DFT results

Formula & Space group & System & Functional & EA [eV] \\
\hline
BAlP$_2$(11$\bar{2}$0) & R3m & t$_{film}$ = 7.0 Å & DFT-PBEsol & 4.65 \\
CaWO4 & I41/a & (001) surface, 5.8 Å film & HSE06@PBE & 2.67 \\
3R-tungsten(IV) sulfide & - & two-dimensional (2D) nanosheet, 1-layer & DFT (LDA) & 4.03 \\
β-AlGaO$_3$(100) & - & t$_{film}$ = 11.5 Å & PBE0@PBE & 2.57 \\